First-principles data

r²SCAN predicts that Ti at the coincidence interface of Ir(111) with β-Si3N4(0001) (substituting for Ir 1.0 Å from the interface plane, one solute atom per 1.60 nm², matched at 25:3 surface cells, rotated by 30°, Si3N4 strained by 3.2% and 3.2%) (remark: not checked against measurements; an idealized interface, with no sites tried inside the Si3N4) has a segregation energy from substitutional solution in bulk iridium (negative when the solute is bound) of -0.47 eV. r²SCAN predicts that S at the Ir(111)/bcc Ta(110) coincidence interface (6:5 surface-cell matching with a 19.5° twist, tantalum strained in plane by 0.8% and -1.3%, one interstitial solute per 0.77 nm² at its most stable site) (remark: not checked against measurements; an idealized interface, with no sites tried inside the Ta) has a segregation energy from substitutional solution in bulk iridium (negative when the solute is bound) of -1.58 eV. RPBE predicts that O at the coherent interface of Ir(111) with Ru(0001) (one solute atom per 0.77 nm², matched at 1:1 surface cells, rotated by 0°, Ru strained by 0.5% and 0.5%) (remark: not checked against measurements; an idealized interface, with no sites tried inside the Ru) has a solute segregation energy to the lowest-energy site from a substitutional site in bulk Ir (negative if bound) of -0.71 eV. GGA-PBEsol predicts that S segregated at the Σ3 (111)[11̄0] symmetric tilt grain boundary in fcc Ir (Γ = 1/0.77 atoms/nm²) (remark: the same calculation in r2SCAN missed its lab check) has a solute segregation energy to the lowest-energy site from a substitutional site in bulk Ir (negative if bound) of -0.21 eV. r²SCAN predicts that Cl at the coincidence interface of Ir(111) with Ta-terminated WC-type TaN(0001) (substituting on the most open Ir site, one solute atom per 1.02 nm², matched at 16:13 surface cells, rotated by 13.9°, TaN strained by 2.7% and 2.7%) (remark: not checked against measurements; an idealized interface, with no sites tried inside the TaN) has a segregation energy from substitutional solution in bulk iridium (negative when the solute is bound) of -1.12 eV. rev-vdW-DF2 predicts that Cl dopant at the coincidence-site-lattice interface between Ir(111) and two stacked graphene sheets (interfacial area of 0.83 nm² per solute, 13:16 surface-cell matching, rotated 13.9°, strains of -0.5% and -0.5% applied to the graphene) (remark: not checked against measurements; an idealized interface, with no sites tried inside the graphene) has a solute segregation energy to the lowest-energy site from a substitutional site in bulk Ir (negative if bound) of -4.19 eV. r²SCAN predicts that Cl at the coincidence interface of Ir(111) with Ti(0001) (substituting on the most open Ir site, one solute atom per 1.02 nm², matched at 16:13 surface cells, rotated by 13.9°, Ti strained by 2.7% and 2.7%) (remark: not checked against measurements; an idealized interface, with no sites tried inside the Ti; the interface's composition is only metastable; a lower structure may exist; a lower, rearranged form isn't counted) has a segregation energy from substitutional solution in bulk iridium (negative when the solute is bound) of -1.84 eV. r²SCAN predicts that Ni at the coincidence interface of Ir(111) with Ti-terminated TiN(111) (one solute atom per 1.02 nm², matched at 16:13 surface cells, rotated by 13.9°, TiN strained by 0.8% and 0.8%) (remark: not checked against measurements; an idealized interface, with no sites tried inside the TiN) has a solute segregation energy to the lowest-energy site from a substitutional site in bulk Ir (negative if bound) of -0.25 eV.